Calculated properties

1. MoTaS2Se2 in P-6m2, No. 187, -1.6% biaxial strain in the (0001) plane: rev-vdW-DF2 volume 19.4 Å³ per atom
2. Nb2C in P-3m1, No. 164, +2% biaxial strain in the (11-20) plane, other dimensions held: r2SCAN ⟨dNN⟩ 2.210 angstrom, shortest Nb–neighbor distance in the first coordination shell 2.210 angstrom, d_max from Nb to its first coordination shell 2.235 angstrom
3. MoCu2 in I4/mmm: MACE-MPA-0 (machine-learned potential) elastic stiffness c44 104.0 GPa, Poisson's ratio (Voigt–Reuss–Hill average) 0.383, polycrystalline longitudinal sound velocity 4.941 km s⁻¹, transverse elastic wave velocity in the polycrystal 2.150 km s⁻¹, elastic Debye temperature θD 305.0 K
4. Cu2CdSnS4 in Fmm2, No. 42: evGW0@r2SCAN computed electronic band gap 0.45 eV [experiment: Cu2CdSnS4 (I-42m): band gap 1.37 eV]
5. Pb2Cd4Se3Te3 in Cm, No. 8: r2SCAN directionally averaged hole effective mass (harmonic mean) 0.708 m_e
6. Ru3Ge in Fm-3m, No. 225: MACE-MPA-0 (machine-learned potential) (remark: without LO-TO splitting) top zone-centre optical mode 163 cm-1
7. Ti2MoCu in Fm-3m, No. 225: r2SCAN E_f -0.12 eV per atom
8. VRu3 in Pm-3m, No. 221: TPSS volume 13.5 Å³ per atom
9. B6PBi3Sb2 in P3m1, No. 156, +2.4% uniaxial strain along [1-100], other dimensions held: r2SCAN ⟨dNN⟩ 2.240 angstrom, shortest Sb–neighbor distance in the first coordination shell 2.287 angstrom, d_max from Sb to its first coordination shell 2.317 angstrom
10. ZrPd5In in P4/mmm, No. 123: r2SCAN bulk modulus B0 145 GPa
11. In3AlSbP2As in Ima2, No. 46, +2% biaxial strain in the (001) plane: LDA (remark: doubtful: the gap is so narrow that the bands may be crossed or inverted) computed electronic band gap 0.05 eV
12. FeCoPtNi in Pmmm, No. 47, +1.5% uniaxial strain along [010]: PBEsol average DOS within approximately ±0.2 eV of the Fermi level 0.750 states/eV per atom, ⟨vF⟩ 3.638 10⁵ m/s, spin polarization near EF -40.21 %, largest local magnetic moment (spin contribution) 2.855 μ_B, elastic strain energy 1.475 meV/atom, axial stress under uniaxial loading (tensile positive) 2.710 GPa